DFT results

* ordered GaP0.5Sb0.5, film, in (010) orientation,, thickness ≈ 7 Å, indexed as {11-20} in the underlying hexagonal cell: PBEsol+D3(BJ) (remark: doubtful) density of states within about 0.2 eV of the Fermi energy 0.378 states/eV per atom
* Co4IrRu [Amm2]: r2SCAN density of states within about 0.2 eV of the Fermi energy 0.949 states/eV per atom, degree of spin polarisation around E_F -20.27 %, largest local spin magnetic moment μ_spin 1.847 Bohr magnetons
* InY2Zn, film, in (110) orientation,, slab thickness of about 8 Å: LDA (remark: doubtful) density of states within about 0.2 eV of the Fermi energy 0.881 states/eV per atom
* AlPdY4Zn2, film, in (10-10) orientation,, parent-cubic {211} orientation, thickness of about 7 Å, with replacement of the outermost aluminum by gallium: PBEsol density of states within about 0.2 eV of the Fermi energy 0.890 states/eV per atom
* AsCu4 [I4/m]: WC density of states within about 0.2 eV of the Fermi energy 0.299 states/eV per atom
* Pd5Sn [C2/m], (100) surface, 12.4 Å film: r2SCAN density of states within about 0.2 eV of the Fermi energy 0.745 states/eV per atom
* CuNbPt [P-6m2]: BEEF-vdW density of states within about 0.2 eV of the Fermi energy 0.702 states/eV per atom, mean Fermi speed 4.841 10⁵ m/s
* Ge2Hf2Ta(100) surface [P4/mbm], 10.3 Å thin film: GAM density of states within about 0.2 eV of the Fermi energy 0.762 states/eV per atom
* Au2Ag3, (0001) film, about 12 Å thick ({111} on the underlying cubic axes), with Pd for the outermost Ag: PBEsol density of states within about 0.2 eV of the Fermi energy 0.568 states/eV per atom
* Fe3Ni [Immm]: r2SCAN density of states within about 0.2 eV of the Fermi energy 0.739 states/eV per atom, mean Fermi speed 3.485 10⁵ m/s, degree of spin polarisation around E_F -65.40 %, largest local spin magnetic moment μ_spin 2.833 Bohr magnetons
* FeIr2Ni8(110) surface [C2/m], 6.8 Å thin film: HSE06 density of states within about 0.2 eV of the Fermi energy 0.249 states/eV per atom, degree of spin polarisation around E_F -1.99 %, largest local spin magnetic moment μ_spin 3.449 Bohr magnetons
* Sc2O [I41/amd], (110) surface, 10.8 Å film: HSE06 density of states within about 0.2 eV of the Fermi energy 0.429 states/eV per atom
* Cu2IrNi(110) surface [P4mm], 5.5 Å thin film: HSE06 density of states within about 0.2 eV of the Fermi energy 0.694 states/eV per atom
* Fe2Si2U(100) surface [I4/mmm], 3.9 Å thin film: LDA density of states within about 0.2 eV of the Fermi energy 0.710 states/eV per atom, largest local spin magnetic moment μ_spin 0.000 Bohr magnetons
* InMg2PtSr(100) surface [I4mm], 8.7 Å thin film: LDA density of states within about 0.2 eV of the Fermi energy 0.594 states/eV per atom
* Cu3O4Ti(010) surface [Cm], 4.4 Å thin film: PBEsol density of states within about 0.2 eV of the Fermi energy 0.653 states/eV per atom
* Au5Ag6Zn [Immm], (001) surface, 18.1 Å film: HSE06 (remark: doubtful) density of states within about 0.2 eV of the Fermi energy 0.252 states/eV per atom
* TiPd3Zn2 [P4/mmm], (101) surface, 11.0 Å film: r2SCAN density of states within about 0.2 eV of the Fermi energy 0.464 states/eV per atom, degree of spin polarisation around E_F 22.97 %, largest local spin magnetic moment μ_spin 0.893 Bohr magnetons
* CoMn3(110) surface [P4/mmm], 7.9 Å thin film: PBEsol (remark: doubtful) density of states within about 0.2 eV of the Fermi energy 0.940 states/eV per atom, degree of spin polarisation around E_F 30.59 %, largest local spin magnetic moment μ_spin 3.074 Bohr magnetons
* NNb2Zr(100) surface [P4/nmm], 9.8 Å thin film: HSE06 density of states within about 0.2 eV of the Fermi energy 0.546 states/eV per atom
* Ta4CN3 [P-6m2], (11-20) surface, 5.9 Å film: r²SCAN+SOC (remark: doubtful) density of states within about 0.2 eV of the Fermi energy 0.503 states/eV per atom
* Co2PdSi2 [P4/mbm], (100) surface, 13.2 Å film: LDA density of states within about 0.2 eV of the Fermi energy 0.666 states/eV per atom
* In2Ti3 [R-3m]: r2SCAN density of states within about 0.2 eV of the Fermi energy 0.687 states/eV per atom, degree of spin polarisation around E_F -31.11 %, largest local spin magnetic moment μ_spin 0.872 Bohr magnetons
* HfN4Ti4(001) surface [I4/m], 4.2 Å thin film: rev-vdW-DF2 (remark: doubtful) density of states within about 0.2 eV of the Fermi energy 0.504 states/eV per atom